Simulation summary

HSE06 with spin–orbit coupling gives p-type carriers in BaSrMgWO$_6$ [#216] a Seebeck coefficient at 900 K (doping 1e+18 per cm³) of 847 μV/K, a Seebeck coefficient at 900 K (doping 1e+19 per cm³) of 649 μV/K, a Seebeck coefficient at 900 K (doping 1e+20 per cm³) of 451 μV/K and a Seebeck coefficient at 900 K (doping 1e+21 per cm³) of 253 μV/K.

HSE06 with spin–orbit coupling gives electron transport in CsCl-type TiFe a Seebeck coefficient at 900 K (doping 1e+18 per cm³) of 10 μV/K, a Seebeck coefficient at 900 K (doping 1e+19 per cm³) of 10 μV/K, a Seebeck coefficient at 900 K (doping 1e+20 per cm³) of 9 μV/K and a Seebeck coefficient at 900 K (doping 1e+21 per cm³) of 6 μV/K.

r2SCAN with spin–orbit coupling gives p-type carriers in GaC$_4$N$_2$H$_4$Cl$_3$ [#15] a Seebeck coefficient at 900 K (doping 1e+18 per cm³) of 821 μV/K, a Seebeck coefficient at 900 K (doping 1e+19 per cm³) of 623 μV/K, a Seebeck coefficient at 900 K (doping 1e+20 per cm³) of 424 μV/K and a Seebeck coefficient at 900 K (doping 1e+21 per cm³) of 226 μV/K.

HSE06 with spin–orbit coupling gives electron transport in BiGa$_3$(BO$_3$)$_4$ [#155] a Seebeck coefficient at 900 K (doping 1e+18 per cm³) of -789 μV/K, a Seebeck coefficient at 900 K (doping 1e+19 per cm³) of -590 μV/K, a Seebeck coefficient at 900 K (doping 1e+20 per cm³) of -392 μV/K and a Seebeck coefficient at 900 K (doping 1e+21 per cm³) of -190 μV/K.

HSE06 with spin–orbit coupling gives p-type carriers in Mg$_2$C$_3$ [#58] a Seebeck coefficient at 900 K (doping 1e+18 per cm³) of 747 μV/K, a Seebeck coefficient at 900 K (doping 1e+19 per cm³) of 549 μV/K, a Seebeck coefficient at 900 K (doping 1e+20 per cm³) of 353 μV/K and a Seebeck coefficient at 900 K (doping 1e+21 per cm³) of 173 μV/K.

HSE06 with spin–orbit coupling gives p-type carriers in Cu$_2$InGaS$_4$ [#82] a Seebeck coefficient at 900 K (doping 1e+18 per cm³) of 753 μV/K, a Seebeck coefficient at 900 K (doping 1e+19 per cm³) of 555 μV/K, a Seebeck coefficient at 900 K (doping 1e+20 per cm³) of 358 μV/K and a Seebeck coefficient at 900 K (doping 1e+21 per cm³) of 170 μV/K.

HSE06 with spin–orbit coupling predicts that electrons in Sn(PO4)F [Pnma] has a Seebeck coefficient at 900 K (doping 1e+18 per cm³) of -544 μV/K, a Seebeck coefficient at 900 K (doping 1e+19 per cm³) of -347 μV/K and a Seebeck coefficient at 900 K (doping 1e+20 per cm³) of -164 μV/K.

HSE06 with spin–orbit coupling gives p-type carriers in C$_4$H$_5$ON$_2$I [#2] a Seebeck coefficient at 900 K (doping 1e+18 per cm³) of 755 μV/K, a Seebeck coefficient at 900 K (doping 1e+19 per cm³) of 556 μV/K, a Seebeck coefficient at 900 K (doping 1e+20 per cm³) of 358 μV/K and a Seebeck coefficient at 900 K (doping 1e+21 per cm³) of 162 μV/K.